diamond-cubic Ge (Fd-3m), Si on Ge's site next to interstitial F, at the measured lattice, charge +1, C1 symmetry, local vibrational mode: the 4th highest of 4 by r2SCAN => kinetic energy distribution (KED) fraction for the Si atom in the defect 0.44, kinetic energy distribution (KED) fraction for the F atom in the defect 0.28, kinetic energy fraction of the mode localized on a Ge neighbor at 1.99 Å from the defect F 0.13, mode KE fraction on one Ge at 2.37 Å from defect Si (higher of 2 values) 0.06, squared amplitude of the normalised mass-weighted eigenvector on a Ge atom 2.37 Å from the defect Si, smaller of 2 such values 0.03, angle between ⟨111⟩ and the displacement of the defect Si atom 1 degrees
a-InGaZnO (In:Ga:Zn = 1:3:6), O atom (neighbours Zn at 1.91 Å (which has 4 O), In at 2.09 Å (5 O), In at 2.10 Å (5 O); 1.72 Å from the defect) at an O vacancy (charge +2; the missing O was bonded to 3 In and 1 Zn; nearest metals Zn at 2.4 Å, In at 2.4 Å, In at 2.5 Å, In at 2.7 Å and In at 2.9 Å), 1 eV broadening, energy scale calibrated to ZnO's measured peak by LAK with a full core hole on r2SCAN geometries (remark: not checked against measurements; a learned potential made the glass; includes a lasting rearrangement of the glass) => O K-edge absorption cross section at the 1st of 2 peaks 1.15 Mb, X-ray absorption cross-section σ at the 2nd of 2 O K-edge peaks 0.57 Mb
indium arsenide InAs (F-43m), in shear on (111) along [11-2], other stresses relaxed by r2SCAN => minimum eigenvalue of the acoustic tensor at 31.5% shear strain 4.0 GPa
bare Al(111), surface Al atom (bonded to 6 Al, and to 2 O of the adsorbate; 0.2 Å above the adsorbate-free surface's top heavy atom) beside reacted RuO4 (split into O3Ru (on Al) and O (on Al)), coverage 0.91 per nm² by r2SCAN+rVV10 (remark: other products may be lower) => shortest Al-Al bond distance 2.73 angstrom, longest Al–Al bond length 2.94 angstrom, shortest Al(surface)–O(adsorbate) bond length 1.82 angstrom, d_max(Al–O) to the adsorbate 1.83 angstrom